{"formula": "Mn₂VSbO₆", "sg": "P1", "xc": "r2SCAN+U", "calculated density [g/cm^3]": 5.47, "energy above the lowest-energy combination of other phases [meV/atom]": 17}
{"formula": "LiTi2N3", "sg": "Cmcm", "xc": "DFT-PBE", "calculated density [g/cm^3]": 3.55, "energy above the lowest-energy combination of other phases [meV/atom]": -59, "cohesive energy (E_coh) [eV atom⁻¹]": 6.02, "DOS(EF) [per eV per atom]": 0.01}
{"formula": "Cs2MgNiO4", "sg": "I-4", "xc": "r2SCAN+U", "calculated density [g/cm^3]": 4.64, "energy above the lowest-energy combination of other phases [meV/atom]": 168}
{"formula": "BaFe₄O₇", "sg": "P6₃/m", "xc": "r2SCAN+U", "calculated density [g/cm^3]": 4.91, "energy above the lowest-energy combination of other phases [meV/atom]": -15}
{"formula": "MnFeRh₂", "sg": "Fm-3m", "xc": "DFT-r2SCAN", "calculated density [g/cm^3]": 9.55, "cohesive energy (E_coh) [eV atom⁻¹]": 5.06, "DOS(EF) [per eV per atom]": 0.288}
{"formula": "CaLaIr₄", "sg": "F-43m", "case": "non-spin-polarized", "xc": "DFT-r2SCAN", "calculated density [g/cm^3]": 14.19, "cohesive energy (E_coh) [eV atom⁻¹]": 6.41, "DOS(EF) [per eV per atom]": 1.06}
{"formula": "cubic nitrogen dioxide", "xc": "r2SCAN+D4", "calculated density [g/cm^3]": 2.01, "energy above the lowest-energy combination of other phases [meV/atom]": -67, "observed": "density = 1.979 g/cm³ (solid, 78 K)"}
{"formula": "NaNi₃O₆", "sg": "C2/m", "xc": "r2SCAN+U", "calculated density [g/cm^3]": 4.27, "energy above the lowest-energy combination of other phases [meV/atom]": 12}
{"formula": "Ni2Al2Si", "sg": "P-3m1", "xc": "DFT-PBE", "calculated density [g/cm^3]": 4.98, "energy above the lowest-energy combination of other phases [meV/atom]": -18, "cohesive energy (E_coh) [eV atom⁻¹]": 4.75, "DOS(EF) [per eV per atom]": 0.26}
{"formula": "TlHgAu(CN)3", "sg": "C2/m", "xc": "r2SCAN+rVV10", "calculated density [g/cm^3]": 6.74, "energy above the lowest-energy combination of other phases [meV/atom]": 376, "cohesive energy (E_coh) [eV atom⁻¹]": 4.59}
{"formula": "LaCu₂O₄", "sg": "C2/c", "xc": "DFT-r2SCAN", "calculated density [g/cm^3]": 6.51, "energy above the lowest-energy combination of other phases [meV/atom]": -16}
{"formula": "rubidium perchlorate", "sg": "C2/m", "xc": "DFT-r2SCAN", "calculated density [g/cm^3]": 3.16, "energy above the lowest-energy combination of other phases [meV/atom]": 46, "cohesive energy (E_coh) [eV atom⁻¹]": 2.92, "observed": "RbClO4 (Pnma): density = 3.04 g/cm³ (298 K)"}